Computed values

PBEsol gives a Te_I center (4-fold site) in triclinic RbMnI₃ (space group P1̄, triclinic) (1 of 18 replaced) a net spin magnetic moment per cell of 1 μ_B and a highest spin moment of any atom of 4.196 μ_B.
AM05 predicts that a neutral Cu interstitial in Sr5Cu2O8 (space group I4/mmm) (45-atom cell) (remark: doubtful) has a net spin magnetic moment per cell of 0.171 μ_B and a highest spin moment of any atom of 0.048 μ_B.
LDA predicts that a Fe_Pd center in monoclinic SrZrPdTe₃ (space group P2₁/m, monoclinic) (1 of 4 replaced) (remark: doubtful: the moment doesn't fit the electron count, so bands are partly filled on this k-mesh) has a net spin magnetic moment per cell of 2.305 μ_B and a highest spin moment of any atom of 2.471 μ_B.
HSE06 gives a Sb_Mg center in cubic Mg₆TiO₈ (space group Fm3̄m, cubic) (1 of 24 replaced) (remark: doubtful) a net spin magnetic moment per cell of 1 μ_B.
r²SCAN+D3(BJ) predicts that a Ti_Y center in rhombohedral Y₆MoO₁₂ (space group R3̄, rhombohedral) (1 of 12 replaced) has a net spin magnetic moment per cell of 1 μ_B.
MS-PBEl gives a Va_F× center (site 2 of 2) in monoclinic RbH₄VO₂F₄ (space group C2/c, monoclinic) (24-site supercell) a net spin magnetic moment per cell of 5 μ_B and a highest spin moment of any atom of 2.548 μ_B.
r2SCAN gives Sc substituting for Sr in Sr6TiO8 (space group Fm-3m) (1 in 12) (remark: doubtful) a net spin magnetic moment per cell of 1 μ_B.
r2SCAN gives a Re_Ca center in cubic calcium pyrotantalate (space group Fd3̄m, cubic) (1 of 8 replaced) a net spin magnetic moment per cell of 5 μ_B and a highest spin moment of any atom of 2.699 μ_B.
TPSS predicts that a Va_V× center in rhombohedral VTe₂H (space group R3m, rhombohedral) (28-site supercell) (remark: doubtful: the moment doesn't fit the electron count, so bands are partly filled on this k-mesh) has a net spin magnetic moment per cell of 1.437 μ_B and a highest spin moment of any atom of 0.193 μ_B.
rev-vdW-DF2 gives a Ta_Y center (site 1 of 2) in cubic yttrium sesquioxide (1 of 16 replaced) (remark: doubtful) a net spin magnetic moment per cell of 1.919 μ_B.
r²SCAN+rVV10 gives Rb substituting for K in K3NaFeCl6 (space group R-3c) (1 in 12) a net spin magnetic moment per cell of 16 μ_B and a highest spin moment of any atom of 3.619 μ_B.
r2SCAN gives a Ru_Si center in akimotoite (magnesium metasilicate) (space group R3̄, rhombohedral) (1 of 14 replaced) a net spin magnetic moment per cell of 2 μ_B.
r²SCAN+rVV10 gives a Si_Cu center in 2H-YCuO₂ (space group P6₃/mmc, hexagonal) (1 of 8 replaced) a net spin magnetic moment per cell of 1 μ_B and a highest spin moment of any atom of 0.085 μ_B.
revM06 predicts that a Co_Nb center in tetragonal perovskite potassium metaniobate (Co doping level: 16.7%) has a net spin magnetic moment per cell of 2 μ_B and a highest spin moment of any atom of 1.180 μ_B.
PBEsol gives a Si_P center (site 1 of 2) in hexagonal SrP (space group P6̄2m, hexagonal) (1 of 18 replaced) (remark: doubtful) a net spin magnetic moment per cell of 0.500 μ_B and a highest spin moment of any atom of 0.087 μ_B.
GAM predicts that Gd substituting for Ti in Ruddlesden-Popper Sr2TiO4 (space group I4/mmm) (1 in 5) has a net spin magnetic moment per cell of 6 μ_B and a highest spin moment of any atom of 6.628 μ_B.
SCAN predicts that a vanadium substitutional on Zr in monoclinic zirconium(IV) oxide (space group P2₁/c, monoclinic) (1 of 8 replaced) has a net spin magnetic moment per cell of 1 μ_B.
LDA predicts that orthorhombic K₈Au₂TeCl₅ (space group Cmmm, orthorhombic) (far configuration) has a net spin magnetic moment per cell of 2 μ_B and a highest spin moment of any atom of 0.785 μ_B.
HSE06 predicts that a neutral H interstitial in BaSrFeO4 (space group Cmcm) (28-atom cell) has a net spin magnetic moment per cell of 17 μ_B and a highest spin moment of any atom of 3.974 μ_B.
r2SCAN predicts that a Ta_Cu center (site 2 of 2) in kesterite-type Cu₂ZnGeTe₄ (1 of 8 replaced) (remark: doubtful: the moment doesn't fit the electron count, so bands are partly filled on this k-mesh) has a net spin magnetic moment per cell of 0.666 μ_B and a highest spin moment of any atom of 0.406 μ_B.
MS-B86bl predicts that a neutral F interstitial in CdFe2O4 (space group I41/amd) (28-atom cell) has a net spin magnetic moment per cell of 1 μ_B and a highest spin moment of any atom of 4.029 μ_B.
PBEsol+SOC predicts that Al substituting for Cd in Cs2CdNiF6 (space group Fm-3m) (1 in 4) (remark: not the ground state) has a net spin magnetic moment per cell of 6.988 μ_B, a highest spin moment of any atom of 1.631 μ_B and a largest orbital moment magnitude on any atom of 0.206 μ_B.
r2SCAN predicts that an In_Ge center in triclinic K₃H₂GeNO₃ (space group P1̄, triclinic) (1 of 4 replaced) has a net spin magnetic moment per cell of 1 μ_B and a highest spin moment of any atom of 0.503 μ_B.
r2SCAN predicts that a neutral V vacancy in SrV2O5 (space group P21/m) (32-atom cell) (remark: doubtful: the run may have ended in a false, metastable or unconverged electronic or spin state) has a net spin magnetic moment per cell of 3 μ_B and a highest spin moment of any atom of 0.733 μ_B.
PBEsol predicts that a Ga_Ti center in tetragonal TiSnS₄ (space group I4̄, tetragonal) (1 of 5 replaced) has a net spin magnetic moment per cell of 0.972 μ_B and a highest spin moment of any atom of 0.089 μ_B.
HSE06 gives a Va_O× center (next to 2 Fe) in tetragonal BaLa₄FeCu₄O₁₃ (space group P4/m, tetragonal) (46-site supercell) (remark: doubtful) a net spin magnetic moment per cell of 2 μ_B and a highest spin moment of any atom of 4.010 μ_B.
r²SCAN+D3(BJ) gives a Ti_Sc center in trigonal RbScGeBr₆ (space group P312, trigonal) (1 of 6 replaced) a net spin magnetic moment per cell of 1 μ_B and a highest spin moment of any atom of 0.923 μ_B.
r²SCAN+D3(BJ) gives a F_O center in rhombohedral yttrium oxide chloride (space group R3̄m, rhombohedral) (1 of 8 replaced) a net spin magnetic moment per cell of 1 μ_B and a highest spin moment of any atom of 0.050 μ_B.
r²SCAN+D4 gives Bi substituting for Se (site 1 of 4) in Zn3Se2Te (space group P3m1) (1 in 16) (remark: doubtful: the moment doesn't fit the electron count, so bands are partly filled on this k-mesh) a net spin magnetic moment per cell of 0.797 μ_B and a highest spin moment of any atom of 0.211 μ_B.
rev-vdW-DF2 predicts that an In_Mn center (next to 4 Br and 2 S) in monoclinic MnBiS₂Br (space group C2/m, monoclinic) (1 of 6 replaced) (remark: not the ground state) has a net spin magnetic moment per cell of 24 μ_B and a highest spin moment of any atom of 4.307 μ_B.
r2SCAN gives an O_F center (site 1 of 6) in orthorhombic MgScAg₂F₇ (space group Imm2, orthorhombic) (1 of 28 replaced) a net spin magnetic moment per cell of 1 μ_B and a highest spin moment of any atom of 0.463 μ_B.
HISS predicts that a Va_P× center (site 1 of 3) in trigonal InAl₅P₃Sb₃ (space group P3m1, trigonal) (48-site supercell) (remark: doubtful) has a net spin magnetic moment per cell of 0.500 μ_B and a highest spin moment of any atom of 0.071 μ_B.